Computed values

Within PBEsol on rescaled r2SCAN geometries, one O atom captured by the Ti monovacancy in TiAlN$_2$ in I4$_1$/amd, No. 141 (O next to 1 N and 1 Al, one Al atom moved from its own site to a site of Ti, host N displaced off the lattice sites, including the vacancy's formation, O taken from H2O with release of H2, removed Ti referred to the pure element) (remark: not checked against measurements; a site further from the vacancy may bind it more) is found to have a solution energy without ZPE correction of 6.09 eV and a zero-point-corrected dissolution energy (zero-point term from r²SCAN) of 5.90 eV. the gas-phase ion-pair formation e⁻ + NtBu → (CH3)2CN⁺ (rearranged) + CH3⁻ + e⁻ (parent molecule: tert-butylnitrene) was studied in PBE0-D3(BJ)//ωB97X-D3(BJ) (remark: not checked against measurements), where its thermochemical threshold at 0 K equals 7.17 eV. Within scalar-relativistic r2SCAN, a free pair of neutral germanium and bromine atoms (lowest state found, head-on (180° c.m. scattering), c.m. energies) (remark: not checked against measurements) is found to have a r$_{min}$(E = 1000 eV) of 0.602 Å and a r$_{min}$(E = 3000 eV) of 0.4188 Å. Within B2GP-PLYP-D3(BJ)//ωB97X-D3(BJ), the gas-phase ion-pair formation e⁻ + Si(OH)(OEt)3 → Si(OEt)3⁺ + OH⁻ + e⁻ (remark: not checked against measurements) is found to have a thermochemical threshold at 0 K of 9.80 eV. Within LAK on r2SCAN geometries, an In atom (bonded to 5 O; 3.64 Å from the defect) at interstitial H (charge +1; as a hydroxyl; nearest metals In at 2.7 Å, In at 2.7 Å, In at 2.8 Å, In at 2.8 Å and In at 2.9 Å) in amorphous In-Ga-Zn oxide (In:Ga:Zn = 10:1:1) (remark: such values missed their lab check, which had only other elements; a learned potential made the glass) is found to have a C_Q(¹¹⁵In) of 187 MHz. adsorbed AlH$_2$(acac) on the rhodium (111) surface (acac: acetylacetonate) was studied in rev-vdW-DF2 (remark: some starts fell apart, so it may be short-lived), where its change in zero-point energy upon adsorption equals -0.08 eV, its net QTAIM charge on the adsorbate equals 0.44 e, its ΔΦ (after minus before adsorption) at one adsorbate per 1.01 nm² equals -0.77 eV and its highest harmonic wavenumber of the adsorbate equals 3036 cm⁻¹. Within r²SCAN, an O atom (bonded to 2 Ga and 1 Zn; 2.44 Å from the defect) at an O vacancy (charge +2; the missing O was bonded to 2 In, 1 Ga and 1 Zn; nearest metals In at 2.1 Å, Ga at 2.2 Å, Zn at 2.5 Å, Zn at 3.6 Å and In at 3.6 Å) in amorphous multicomponent oxide with In, Ga and Zn cations in a mole ratio of 1:3:2 (remark: not checked against measurements; a learned potential made the glass; without the cell's charged background, about 0.2 eV higher per unit of positive charge; with the core hole its sign may differ) is found to have an O 1s binding energy shift in the initial-state approximation, relative to the O mean in the pristine film of 0.23 eV and an O 1s binding energy shift without final-state effects, relative to the same atom in the absence of the defect of 0.51 eV. the elementary step cyclo[CH(SiCl)CHCHCHCH]_ads → Cp_ads + SiCl_ads at the silicon-terminated Mo$_3$Si(110) surface was studied in RPBE//rev-vdW-DF2 (remark: not checked against measurements), where its surface reaction energy ΔE, each adsorbate in its own cell equals -0.23 eV. the perovskite phase of BaZrO$_3$ ((001) thin film, -3% in-plane biaxial strain, I4/mcm, pseudocubic setting with a ≤ b, single domain, clamped cell, 0 K) was studied in r2SCAN+rVV10 with PBEsol's Born charges and ε∞ (remark: not checked against measurements), where its mean static relative permittivity equals 41.1, its out-of-plane ε(0) equals 67.1, its static dielectric constant ε$_0$ in the a direction equals 28.1, its b-axis static dielectric constant equals 28.1 and its static permittivity parallel to the c axis equals 67.1. SiHF3 adsorbed on Mo(110) was studied in rev-vdW-DF2 (remark: this method missed its lab check on binding energies; some starts fell apart, so it may be short-lived), where its ΔG$_{ads}$ (harmonic approximation, 200 °C, 10 Pa) equals 0.88 eV, its ΔG$_{ads}$ (harmonic approximation, 300 °C, 10 Pa) equals 1.09 eV and its ΔG$_{ads}$ (harmonic approximation, 400 °C, 10 Pa) equals 1.30 eV. Within r2SCAN+rVV10, polar orthorhombic (Pca21) Hf0.5Zr0.5O2 with Sc on 12.5% of the cation sites and compensating vacancies on 3.12% of the O sites ((001) film at +2% biaxial strain, one quasi-random Hf14Zr14Sc4O62 cell) is found to have an ECN(Sc) of 6.0, an average bond length of Sc of 2.145 Å, an ECN(Hf) of 6.5, an average bond length of Hf of 2.138 Å, an ECN(Zr) of 6.3 and an average bond length of Zr of 2.145 Å. the first transition state in the aqueous cleavage of the B-N bond of B(OH)2-NHSiH3 (a cluster model of SiBN) by acid hydrolysis with H3O⁺ (3 further explicit waters, etchant at 1 mol/L, associative path; at this point: B-O forms) was studied in B3LYP-D4/C-PCM, where its B–N distance to the leaving group equals 1.559 Å, its abs(ν$_{imag}$) equals 129 cm⁻¹, its bond-forming B–O distance equals 2.218 Å and its angle θ between the incipient bond and the bond to the leaving group (LG) equals 90 degrees. Within HSE06 on r2SCAN geometries, a Zn atom (bonded to 4 O; 3.51 Å from the defect) at interstitial H (charge -1; as H on metal; nearest metals Zn at 1.7 Å, In at 1.8 Å, In at 3.1 Å, Zn at 3.1 Å and In at 3.3 Å) in amorphous ternary oxide containing indium and zinc in a mole ratio of 1 to 1 (remark: such values missed their lab check; a learned potential made the glass; usually not the lowest form at this charge; includes a lasting rearrangement of the glass) is found to have a ⁶⁷Zn quadrupolar coupling constant C_Q of -23.2 MHz. Within rev-vdW-DF2, the reaction Al(CH3)F* → Al(CH3)* + F* on Al/Rh-terminated RhAl(110) is found to have a d(Al–F) at the transition state for the bond being cleaved of 2.57 Å, an imaginary frequency of the transition state (magnitude, rigid slab) of 135 cm⁻¹, a total net Bader charge of the adsorbed species in the TS geometry of 0.18 e and an E$_{ZPE}$(TS) − E$_{ZPE}$(IS) of -0.02 eV. a vacant N site near the interface of SiO$_2$ on Si$_3$N$_4$ (3.1 Å from interface 1 in a-Si$_3$N$_4$, coordinated by 3 Si) was studied in HSE06 (remark: one site in one model; this method missed its lab check), where its isotropic 29Si hyperfine parameter at the most spin-polarized atom in charge state +2 equals -740.6 MHz. Within r2SCAN+rVV10, the band of the Si-H stretch of SiH bonded to three Si (one mode per cell) at the reacting site after the step AsH3(g) → AsH2* + H* (at the two atoms of one dimer (bare Si and bare Si)) on Si(001)-2×1 surface without adsorbates (2.4 nm² supercell) (remark: not checked against measurements; this method's intensities are noisy on Si and Ge, and weak ones by twofold or more; the product may have lower forms) is found to have a surface-normal component of the infrared intensity per cell of 12 km/mol.